First-principles data

According to LDA, Cl/Si(111) at −2% strain has a grafting energy E_graft of -0.675 eV per site and an electron affinity (E_vac − EC) of 5.34 eV.